Calculated properties

Within r2SCAN ΔSCF on r2SCAN+rVV10 geometries, a surface Rh atom (bonded to H and 9 Rh; 0.1 Å above the adsorbate-free surface's top heavy atom; one of 2 alike) beside the adsorbed product of the step C5H5* → C5H4* + H* (earlier: Cp is adsorbed alone) on adsorbate-free Rh(111) (coverage 1.01 × 10¹⁴ cm⁻²) (remark: its lab check passed, but had no case like this; the product may have lower forms) is found to have a Rh 3d5/2 BE (vs. E$_F$, one-point calibration to experiment) of 306.79 eV, a Rh 3d5/2 binding energy shift relative to the substrate peak of -0.43 eV, a Rh 3d5/2 core-level shift excluding final-state screening, relative to the same line of the substrate of -0.48 eV and a Rh 3d5/2 final-state shift vs. the substrate line of 0.05 eV.